Computed values

LiNa₂BN₂ (I4/mmm) by LDA (remark: doubtful) → hole effective mass (harmonic mean over directions) 2.411 mₑ
Pb₃CdSnS₅ (R3m) by MS-B86bl → theoretical smallest direct gap 0.522 eV
CaMg₂H₆ (P4/mmm), keeping the SrMg₂H₆ lattice by HSE06 → wavenumber of the lowest-lying optical phonon at the Brillouin zone centre (negative if imaginary) 116.0 cm^-1
ordered Hf₀.₅Zr₀.₅O₂ (Cmmm), 12 GPa by LDA → theoretical band gap Eg 3.86 eV
HfVSi₂O₇ (C2), 4.5 GPa by PET-OMat-S (machine-learned potential) → wavenumber of the lowest-lying optical phonon at the Brillouin zone centre (negative if imaginary) 129.0 cm^-1
Cd₅Mn₃Se₄Te₄ (R3m), keeping the Cd₅Zn₃Se₄Te₄ lattice by PBEsol+DMFT → largest screened d-shell local moment in the paramagnetic phase 4.502 Bohr magnetons, maximum equal-time d-shell moment 4.545 Bohr magnetons
Hf3ZrN (Pm-3m) by PBEsol → ħω_p (directional average) 4.555 eV, ρ0λ averaged over transport directions 10.25 10⁻¹⁶ Ω m², Poisson's ratio νH in the Hill approximation 0.270, polycrystalline longitudinal sound velocity 4.710 km s⁻¹, vt (polycrystal) 2.643 km s⁻¹, elastic Debye temperature θD 335.1 K
SrAlSi (P4/nmm), on the lattice of CaAlSi by HSE06 → electronic DOS in a window of about ±0.2 eV centered on the Fermi energy 0.608 states/eV per atom
zirconium molybdate (C2/c), -1.5% axial strain in the [001] direction by r2SCAN → d_max from Zr to its first coordination shell 2.278 Å, strain averaged over the two transverse directions 0.379 %
ZrPtGa (P63/mmc) by optB88-vdW → ΔEf -0.92 eV/atom
Ti₃ReCo₂ (P4/mmm) by PBEsol → B0 208 GPa
ordered Zn₀.₅Hg₀.₅Te (P3m1), (112̄0) plane strained biaxially by -1.5% by r2SCAN → (112̄0) out-of-plane strain 1.482 %
AgIn₂S₃I (Cm) by PBEsol → VRH shear modulus G 13.16 GPa, Young's modulus E in the Hill approximation 34.52 GPa, Poisson's ratio νH in the Hill approximation 0.312, polycrystalline longitudinal sound velocity 3.137 km s⁻¹, vt (polycrystal) 1.641 km s⁻¹
LiZnSn (F4̄3m) by TPSS → ΔEf 0.02 eV/atom
Mo3As2P (P-62c) by SCAN+rVV10 → ΔEf -0.38 eV/atom
LiZrRhSi (F4̄3m) by r2SCAN → hole effective mass (harmonic mean over directions) 0.914 mₑ
InGaBP3 (P3m1), -2% uniaxial strain along [0001] by LDA → theoretical band gap Eg 0.22 eV
Ta₅Cr (P4/mmm) by HSE06 → ΔEf 0.17 eV/atom
SrAuBi (F4̄3m) by AM05 → theoretical band gap Eg 0.00 eV
W₂Mo₂Ru₃Pt (Cmm2) by PBEsol → D_calc 15.09 g/cm³, mean NN distance 2.690 Å, lattice parameter a 5.541 Å, b lattice parameter 8.846 Å, unit-cell edge length c 4.750 Å, mean distance d_avg of the 12 nearest atoms from the Ru site 2.742 Å
Cu₂Ni₂AgAuIn₄ (Cm) by SCAN+rVV10 (remark: doubtful: it includes the strain energy of another functional's geometry) → formation energy referenced to the P3m1 phases of CuNiAgIn₂ and CuNiAuIn₂ 1.185 meV/atom
Ti₂GeN (P6₃/mmc) by SevenNet-l3i5 (machine-learned potential) → ΔEf -1.31 eV/atom
Ti₂Pb (Cmcm) by AM05 → electronic DOS in a window of about ±0.4 eV centered on the Fermi energy 1.077 states/eV per atom
GeNi₃Si₂ (P4mm), keeping the PtNi₃Si₂ lattice by PBEsol → ρ0 × λ (∥ c) 8.392 10⁻¹⁶ Ω m²